Calculated properties

At the rev-vdW-DF2 level, the (101) surface plane of CdO (I4/mcm) (8.0 Å thin film) shows a calculated smallest direct gap of 0.708 eV. When bulk CdO (Fm-3m) is measured, the smallest direct gap is 2.2 eV.

At the HSE03 level, the (100) surface plane of ordered Ga0.6Al0.4As (I-4m2) (6.0 Å thin film) shows a calculated smallest direct gap of 1.156 eV. Experimentally, Ga0.6Al0.4As (alloy, F-43m) has a band gap of 1.92 eV (film, 296 K, band-edge photoluminescence peak energy, composition by AES).

At the BLYP level, LiAuS2 (C2/m) shows a calculated smallest direct gap of 0.950 eV.

At the HSE level, NaLiTe (Pnma) shows a calculated smallest direct gap of 3.202 eV.

According to HSEsol, the (001) surface of SrPO3F (P21/c) (6.9 Å film) has a calculated smallest direct gap of 6.640 eV.

At the HSE level, the (010) surface of CdSnGe2O6 (C2/c) (10.0 Å film) shows a calculated smallest direct gap of 2.481 eV.

At the HISS+SOC level, the (100) surface plane of Li3NbO4 (I4/mmm) (6.1 Å thin film) shows a calculated smallest direct gap of 4.136 eV.

At the HSE06@PBE level, antifluorite Mg2Ge (Fm-3m) shows a calculated smallest direct gap of 1.723 eV. When it is measured, the smallest direct gap is 1.64 eV.